Computed values

Compound, Space group, Case, expt., Theory, Remark, Result
Y5Bi4Se, I4/m, "neutral Y vacancy (next to 5 Bi and 1 Se), 30-atom cell, from the pure elements", -, WC, doubtful: it includes the strain energy of another functional's geometry, defect formation energy 3.03 eV
monoclinic In2Cu2SiS6, Cc, "point defect V_Cu× (site 2 of 2), 44 atoms per supercell, pure elements as reference", -, SevenNet-l3i5 (machine-learned potential), -, defect formation energy 0.43 eV
trigonal Nb6Si3S3Te2Se, P31m, -, -, SCAN+rVV10, -, computed band gap 0.00 eV
In3Ga2P5, Imm2, -, -, PET-MAD-S 1.6 (machine-learned potential), -, lowest optical phonon at the zone centre (negative if imaginary) 60.94 cm⁻¹
A-site-ordered perovskite Mn4Cu3CaO12, -, "point defect Sb_Mn, substitution level 1/8", -, r²SCAN, -, largest spin moment on one atom 2.910 μB
hexagonal Al2Pd4TiHf(11-20) surface, P-6m2, slab thickness = 6.3 Å, -, HISS, -, density of states within about 0.2 eV of the Fermi level 0.578 states/eV per atom
tetragonal CuNi3Fe2(110) surface, P4/mmm, slab thickness = 3.5 Å, -, HSE06, doubtful: it includes the strain energy of another functional's geometry, surface energy 1.77 J/m²
tetragonal ZnFe8, I4/mmm, -, -, PET-OMat-S (machine-learned potential), -, energy of formation 0.03 eV per atom
monoclinic Ag7Au4Sb, C2/m, "point defect Ag_i×, 36 atoms per supercell, pure elements as reference", -, PBEsol, -, defect formation energy 2.57 eV
CsFeF4, P4/nmm, "neutral Cs vacancy (site 1 of 2), 24-atom cell", -, LAK, not the ground state, net spin moment of the cell 19 μB; largest spin moment on one atom 4.160 μB
ScHfPt4Si2, Amm2, "neutral Si-on-Pt antisite (site 1 of 2), 32-atom cell", -, HSE06, -, density of states within about 0.4 eV of the Fermi level 0.256 states/eV per atom
orthorhombic In2RhMg(001) surface, Cmcm, slab thickness = 4.2 Å, -, HSEsol, -, work function 3.51 eV
monoclinic Mo3TaSe8, Pm, -, -, GFN1-xTB (tight binding), -, bulk modulus 51 GPa
orthorhombic InCuSbS4, Imma, -, -, PET-OMat-S (machine-learned potential), -, bulk modulus 67 GPa
ZrWN2, P-6, -, -, PET-MAD-S 1.6 (machine-learned potential), -, bulk modulus 283 GPa
monoclinic AgScBaSe3, P2_1/m, -, -, PET-OMat-S+D3(BJ) (machine-learned potential), -, volume 25.1 Å³ per atom
HfSi2, C2/c, "Ca substituting for Hf, 1 in 10", -, HSE06, -, substitution energy 1.69 eV
tetragonal rutile stannic oxide(101) surface, -, slab thickness = 10.7 Å, bulk SnO2 (P42/mnm): band gap 3.6 eV (bulk), PBEsol, -, computed smallest direct gap 0.762 eV
orthorhombic GaNiLa2Si2, Imm2, -, -, PET-OMat-S (machine-learned potential), -, bulk modulus 82 GPa
rhombohedral Hg3CdS2Te2(11-20) surface, R3m, slab thickness = 4.4 Å, -, r²SCAN, -, electron affinity 3.90 eV
trigonal HgGeS(11-20) surface, P3m1, slab thickness = 8.9 Å, -, r²SCAN, -, surface energy 0.21 J/m²
Ag2ClBr, Fmm2, "(100) surface, 5.6 Å film", -, N12-SX, -, electron affinity 3.55 eV
rhombohedral NiPd3Sb8, R-3, -, -, r²SCAN, -, lattice constant a 9.129 Å; lattice constant c 11.22 Å
monoclinic InAgSr6, C2/m, "point defect H_i×, 32 atoms per supercell, pure elements as reference", -, HSE06, doubtful: it includes the strain energy of another functional's geometry, defect formation energy -0.67 eV
tetragonal Pd4TaMg3(110) surface, P4/mmm, slab thickness = 6.2 Å, -, HSE12s, -, density of states within about 0.2 eV of the Fermi level 0.378 states/eV per atom
cubic SnIrHf(110) surface, F-43m, slab thickness = 11.1 Å, -, vdW-DF-cx, -, density of states within about 0.2 eV of the Fermi level 0.914 states/eV per atom
orthorhombic V2CaO5, Pmmn, "point defect Ir_V, substitution level 1/8", -, PBEsol, -, net spin moment of the cell 0.000 μB; largest spin moment on one atom 0.738 μB
monoclinic RhRb4O4, C2/m, -, -, HSE06, -, energy of formation -1.14 eV per atom
orthorhombic GaZn3Cu(100) surface, Cmcm, slab thickness = 6.4 Å, -, HSE06, doubtful, density of states within about 0.2 eV of the Fermi level 0.329 states/eV per atom
tetragonal Pd3Ir(100) surface, I4/mmm, slab thickness = 5.8 Å, -, PBEsol, -, surface energy 2.22 J/m²
Sc2PdAg, P4/mmm, "(110) surface, 14.1 Å film", -, LDA, "doubtful: the k-mesh, or the interpolation on it, may be too coarse", density of states within about 0.2 eV of the Fermi level 0.860 states/eV per atom
hexagonal ZnRbP(11-20) surface, P-6m2, slab thickness = 6.1 Å, -, HISS+SOC, -, ionization potential 4.09 eV